Q: What does r2SCAN meta-GGA give for InOF (Fddd, #70)?
A: The hydrostatic pressure coefficient of the energy gap is 42.5 meV/GPa, the theoretical bandgap volume deformation potential αV is -6.73 eV, the theoretical direct band gap deformation potential ∂Eg,dir/∂ln V is -6.73 eV and the bulk modulus (K) is 158 GPa.

Q: What does r2SCAN+U give for CuMg14MnO16 (Pmmm, #47)?
A: The elastic tensor component C11 is 289 GPa, the elastic tensor component C12 is 118 GPa, the elastic tensor component C13 is 106 GPa, the elastic tensor component C22 is 273 GPa, the elastic tensor component C23 is 121 GPa and the elastic tensor component C33 is 269 GPa.

Q: What does r2SCAN+rVV10 give for Ca5Bi3 (P6_3/mcm, #193)?
A: The ρ × λ (worst axis) is 474 ×10⁻¹⁶ Ω m² and the spin polarization of the current is 7 %.

Q: What does r2SCAN meta-GGA give for Ir3Te4S2 (C2/m)?
A: The theoretical band gap in the presence of spin-orbit coupling is 0.00 eV.

Q: What does r2SCAN meta-GGA give for Li3PmBi2 (P-3m1, #164)?
A: The threshold photon energy ħω_ib for interband absorption is 0.92 eV, the solar absorptivity of the opaque material is 56 %, the T_lum (film thickness 10 nm) is 33 %, the width of the photon-energy range with hyperbolic dispersion is 0.00 eV and the mean ε2 over 800–2500 nm (interband only, no Drude term) is 5.9.

Task: estimate the r2SCAN+U result for Li2VF5 (C2/c, #15).
Answer: mh at 3° to [100] 26 m0

Q: What does r2SCAN shifted to the HSE06 gap give for Rb2Ca2(SO4)3 (P213)?
A: The direct absorption onset at α = 10 μm⁻¹ is 8.88 eV, the direct absorption coefficient at 589 nm is 0.00 per μm and the ideal solar cell efficiency η (thickness L = 0.5 μm, direct absorption) is 0.0 %.

Q: What does r2SCAN meta-GGA give for Ba2H3Cl (P-3m1, #164)?
A: The minimum barium–hydrogen bond distance d_min is 2.58 Å, the shortest H–H bond length is 2.81 Å and the minimum barium–chlorine bond distance d_min is 3.33 Å.

Task: estimate the HSE06 hybrid DFT result for BaCu4S3 (Cmcm, #63).
Answer: theoretical VBM–CBM gap 0.88 eV

Q: What does r2SCAN meta-GGA give for BaZn2(BO3)2 (P-1, #2)?
A: The mean atoms-in-molecules (AIM) basin volume for Ba is 24.6 Å3, the mean atoms-in-molecules (AIM) basin volume for Zn is 11.3 Å3, the mean atoms-in-molecules (AIM) basin volume for B is 1.6 Å3 and the mean atoms-in-molecules (AIM) basin volume for O is 16.2 Å3.

Q: What does r2SCAN meta-GGA give for YPdPt2Ga2 (P-3m1, #164)?
A: The cell volume per atom is 17.4 Å^3/atom.

Task: estimate the r2SCAN shifted to the HSE06 gap result for Sr3ErRhO6 (R-3c, #167).
Answer: zero-frequency electronic refractive index 2.03, electronic contribution to the dielectric constant 4.12, index of refraction at 589 nm 2.08, birefringence Δn at long wavelengths 0.112, birefringence (λ = 589 nm) 0.125 and Abbe no. 30

Task: estimate the r2SCAN+rVV10 result for BaSrMnTe3 (Pnma, #62).
Answer: magnetization M 0.00 μB/atom

Q: What does r2SCAN meta-GGA give for Gd2SiO4(CO3) (P-1)?
A: The ΔEf is -3.06 eV per atom.

Task: estimate the r2SCAN meta-GGA result for SrIr2SiAs (I4mm, #107).
Answer: mean atoms-in-molecules (AIM) basin volume for Sr 17.1 Å3, mean atoms-in-molecules (AIM) basin volume for Ir 21.6 Å3, mean atoms-in-molecules (AIM) basin volume for Si 12.8 Å3 and mean atoms-in-molecules (AIM) basin volume for As 19.5 Å3

Q: What does r2SCAN meta-GGA give for TiAu9 (C2/m, #12)?
A: The 450 nm reflectance is 63 %, the 550 nm reflectance is 70 %, the 633 nm reflectance is 71 % and the 650 nm reflectance is 70 %.